With LAK on r2SCAN geometries, we obtain for a metal with a share of the trapped electrons at an O vacancy holding one H (charge -1; with two electrons trapped on metals) in amorphous In-Zn oxide (In:Zn = 2:1) (remark: such values missed their lab check, which had only other elements; a learned potential made the glass; most sites may ionize in a larger cell; some sites aren't minima in HSE06; some sites include a lasting rearrangement of the glass; most sites are probably less stable than at charge +1) an average absolute ¹¹⁵In quadrupole coupling constant C_Q for the 16 sites where In is bonded to 4 O of 232 MHz.
Calculations on the nearest metal to an H on metal at an O vacancy holding one H (charge -1; with two electrons trapped on metals) in In-Ga-Zn oxide (amorphous, 2:1:1 metal atomic ratio) with LAK on r2SCAN geometries (remark: such values missed their lab check, which had only other elements; a learned potential made the glass; most sites may ionize in a larger cell; some sites include a lasting rearrangement of the glass; most sites are probably less stable than at charge +1) yield a mean absolute nuclear quadrupole coupling constant C_Q of indium-115 across 10 sites where that atom is indium of 288 MHz, a ¹¹⁵In nuclear quadrupole coupling constant C_Q (absolute value, minimum over 10 indium sites) of 154 MHz, a magnitude of the ¹¹⁵In NQCC C_Q, highest of 10 In-occupied sites of 415 MHz, a 1σ width of the distribution of indium-115 quadrupolar coupling (C_Q) magnitudes over 10 In sites of 101 MHz, a magnitude of the ¹¹⁵In quadrupole coupling constant C_Q (e²qQ/h), mean of 6 sites bonded to 4 O and 1 H of 310 MHz and a magnitude of the ¹¹⁵In quadrupole coupling constant C_Q (e²qQ/h), mean of 4 sites bonded to 5 O and 1 H of 254 MHz.
Calculations on the nearest metal to an H on metal at an O vacancy holding one H (charge +1) in amorphous In-Ga-O with In:Ga = 1:1 with LAK on r2SCAN geometries (remark: such values missed their lab check, which had only other elements; a learned potential made the glass; some sites aren't minima in HSE06; some sites include a lasting rearrangement of the glass) yield a mean absolute nuclear quadrupole coupling constant C_Q of indium-115 across 7 sites where that atom is indium of 249 MHz, a ¹¹⁵In nuclear quadrupole coupling constant C_Q (absolute value, minimum over 7 indium sites) of 203 MHz, a magnitude of the ¹¹⁵In NQCC C_Q, highest of 7 In-occupied sites of 378 MHz, a 1σ width of the distribution of indium-115 quadrupolar coupling (C_Q) magnitudes over 7 In sites of 64 MHz, a magnitude of the ¹¹⁵In quadrupole coupling constant C_Q (e²qQ/h), mean of 3 sites bonded to 4 O and 1 H of 220 MHz and a magnitude of the ¹¹⁵In quadrupole coupling constant C_Q (e²qQ/h), mean of 3 sites bonded to 5 O and 1 H of 235 MHz.
With DFT (r2SCAN), we obtain for the nearest metal to an H on metal at an O vacancy holding one H (charge +1) in In-Ga-Zn oxide (amorphous, 3:2:1 metal atomic ratio) (remark: such values missed their lab check, which had only other elements; a learned potential made the glass; some sites include a lasting rearrangement of the glass) a mean absolute nuclear quadrupole coupling constant C_Q of indium-115 across 10 sites where that atom is indium of 213 MHz, a ¹¹⁵In nuclear quadrupole coupling constant C_Q (absolute value, minimum over 10 indium sites) of 79 MHz, a magnitude of the ¹¹⁵In NQCC C_Q, highest of 10 In-occupied sites of 340 MHz, a 1σ width of the distribution of indium-115 quadrupolar coupling (C_Q) magnitudes over 10 In sites of 98 MHz, a magnitude of the ¹¹⁵In quadrupole coupling constant C_Q (e²qQ/h), mean of 4 sites bonded to 4 O and 1 H of 186 MHz and a magnitude of the ¹¹⁵In quadrupole coupling constant C_Q (e²qQ/h), mean of 6 sites bonded to 5 O and 1 H of 231 MHz.
With DFT (r2SCAN), we obtain for the metal atom (of those within 4 Å) whose 1s level changes most at interstitial H (charge +1) in In-Ga-Zn oxide (amorphous, 2:3:1 metal atomic ratio) (remark: such values missed their lab check, which had only other elements; a learned potential made the glass; some sites aren't minima in HSE06; some sites include a lasting rearrangement of the glass) a mean absolute nuclear quadrupole coupling constant C_Q of indium-115 across 12 sites where that atom is indium of 219 MHz, a ¹¹⁵In nuclear quadrupole coupling constant C_Q (absolute value, minimum over 12 indium sites) of 83 MHz, a magnitude of the ¹¹⁵In NQCC C_Q, highest of 12 In-occupied sites of 498 MHz, a 1σ width of the distribution of indium-115 quadrupolar coupling (C_Q) magnitudes over 12 In sites of 116 MHz, an average absolute ¹¹⁵In quadrupole coupling constant C_Q for the 3 sites where In is bonded to 5 O of 362 MHz and an average absolute ¹¹⁵In quadrupole coupling constant C_Q for the 8 sites where In is bonded to 6 O of 165 MHz.
With HSE06 on r2SCAN geometries, we obtain for the metal atom (of those within 4 Å) whose 1s level changes most at interstitial H (charge +1) in In-Ga-Zn oxide (amorphous, 5:1:6 metal atomic ratio) (remark: such values missed their lab check, which had only other elements; a learned potential made the glass; some sites include a lasting rearrangement of the glass) a mean absolute nuclear quadrupole coupling constant C_Q of indium-115 across 13 sites where that atom is indium of 237 MHz, a ¹¹⁵In nuclear quadrupole coupling constant C_Q (absolute value, minimum over 13 indium sites) of 134 MHz, a magnitude of the ¹¹⁵In NQCC C_Q, highest of 13 In-occupied sites of 362 MHz and a 1σ width of the distribution of indium-115 quadrupolar coupling (C_Q) magnitudes over 13 In sites of 67 MHz.
Calculations on a metal with a share of the trapped electrons at interstitial H (charge -1; with two electrons trapped on metals) in amorphous In-Ga oxide (In:Ga = 1:2) with LAK on r2SCAN geometries (remark: such values missed their lab check, which had only other elements; a learned potential made the glass; some sites may ionize in a larger cell; some sites aren't minima in HSE06; most sites include a lasting rearrangement of the glass; most sites are probably less stable than at charge +1) yield an average absolute ¹¹⁵In quadrupole coupling constant C_Q for the 10 sites where In is bonded to 5 O of 259 MHz.
With LAK on r2SCAN geometries, we obtain for the nearest metal to an H on metal at an O vacancy holding one H (charge -1; with two electrons trapped on metals) in In-Ga-Zn oxide (amorphous, 3:1:1 metal atomic ratio) (remark: such values missed their lab check, which had only other elements; a learned potential made the glass; most sites may ionize in a larger cell; some sites include a lasting rearrangement of the glass; most sites are probably less stable than at charge +1) a mean absolute nuclear quadrupole coupling constant C_Q of indium-115 across 11 sites where that atom is indium of 284 MHz, a ¹¹⁵In nuclear quadrupole coupling constant C_Q (absolute value, minimum over 11 indium sites) of 153 MHz, a magnitude of the ¹¹⁵In NQCC C_Q, highest of 11 In-occupied sites of 433 MHz, a 1σ width of the distribution of indium-115 quadrupolar coupling (C_Q) magnitudes over 11 In sites of 75 MHz, a magnitude of the ¹¹⁵In quadrupole coupling constant C_Q (e²qQ/h), mean of 4 sites bonded to 4 O and 1 H of 336 MHz and a magnitude of the ¹¹⁵In quadrupole coupling constant C_Q (e²qQ/h), mean of 6 sites bonded to 5 O and 1 H of 250 MHz.
With HSE06 on r2SCAN geometries, we obtain for a metal with a share of the trapped electrons at interstitial H (charge -1; with two electrons trapped on metals) in amorphous In-Zn-O with In:Zn = 1:3 (remark: such values missed their lab check, which had only other elements; a learned potential made the glass; most sites may ionize in a larger cell; most sites include a lasting rearrangement of the glass; most sites are probably less stable than at charge +1) a mean absolute nuclear quadrupole coupling constant C_Q of indium-115 across 25 sites where that atom is indium of 236 MHz, a ¹¹⁵In nuclear quadrupole coupling constant C_Q (absolute value, minimum over 25 indium sites) of 126 MHz, a magnitude of the ¹¹⁵In NQCC C_Q, highest of 25 In-occupied sites of 419 MHz, a 1σ width of the distribution of indium-115 quadrupolar coupling (C_Q) magnitudes over 25 In sites of 89 MHz, an average absolute ¹¹⁵In quadrupole coupling constant C_Q for the 7 sites where In is bonded to 3 O of 334 MHz and an average absolute ¹¹⁵In quadrupole coupling constant C_Q for the 15 sites where In is bonded to 4 O of 207 MHz.
Calculations on a metal with a share of the trapped electrons at an O vacancy (charge 0) in amorphous In-Zn-O with In:Zn = 1:5 with HSE06 on r2SCAN geometries (remark: such values missed their lab check, which had only other elements; a learned potential made the glass; some sites may ionize in a larger cell; some sites include a lasting rearrangement of the glass) yield a mean absolute nuclear quadrupole coupling constant C_Q of indium-115 across 11 sites where that atom is indium of 220 MHz, a ¹¹⁵In nuclear quadrupole coupling constant C_Q (absolute value, minimum over 11 indium sites) of 81 MHz, a magnitude of the ¹¹⁵In NQCC C_Q, highest of 11 In-occupied sites of 369 MHz, a 1σ width of the distribution of indium-115 quadrupolar coupling (C_Q) magnitudes over 11 In sites of 107 MHz, an average absolute ¹¹⁵In quadrupole coupling constant C_Q for the 5 sites where In is bonded to 3 O of 305 MHz and an average absolute ¹¹⁵In quadrupole coupling constant C_Q for the 5 sites where In is bonded to 4 O of 153 MHz.
With HSE06 on r2SCAN geometries, we obtain for the metal atom (of those within 4 Å) whose 1s level changes most at an O vacancy (charge +2) in In-Ga-Zn oxide (amorphous, 10:1:1 metal atomic ratio) (remark: such values missed their lab check, which had only other elements; a learned potential made the glass; some sites aren't minima in HSE06; some sites include a lasting rearrangement of the glass) a mean absolute nuclear quadrupole coupling constant C_Q of indium-115 across 26 sites where that atom is indium of 287 MHz, a ¹¹⁵In nuclear quadrupole coupling constant C_Q (absolute value, minimum over 26 indium sites) of 68 MHz, a magnitude of the ¹¹⁵In NQCC C_Q, highest of 26 In-occupied sites of 578 MHz, a 1σ width of the distribution of indium-115 quadrupolar coupling (C_Q) magnitudes over 26 In sites of 120 MHz, an average absolute ¹¹⁵In quadrupole coupling constant C_Q for the 5 sites where In is bonded to 4 O of 414 MHz and an average absolute ¹¹⁵In quadrupole coupling constant C_Q for the 19 sites where In is bonded to 5 O of 270 MHz.
With LAK on r2SCAN geometries, we obtain for a metal with a share of the trapped electrons at interstitial H (charge -1; with two electrons trapped on metals) in In-Ga-Zn oxide (amorphous, 1:3:2 metal atomic ratio) (remark: such values missed their lab check, which had only other elements; a learned potential made the glass; some sites may ionize in a larger cell; some sites include a lasting rearrangement of the glass; most sites are probably less stable than at charge +1) a mean absolute nuclear quadrupole coupling constant C_Q of indium-115 across 27 sites where that atom is indium of 323 MHz, a ¹¹⁵In nuclear quadrupole coupling constant C_Q (absolute value, minimum over 27 indium sites) of 127 MHz, a magnitude of the ¹¹⁵In NQCC C_Q, highest of 27 In-occupied sites of 517 MHz, a 1σ width of the distribution of indium-115 quadrupolar coupling (C_Q) magnitudes over 27 In sites of 102 MHz, an average absolute ¹¹⁵In quadrupole coupling constant C_Q for the 7 sites where In is bonded to 3 O of 321 MHz and an average absolute ¹¹⁵In quadrupole coupling constant C_Q for the 13 sites where In is bonded to 4 O of 316 MHz.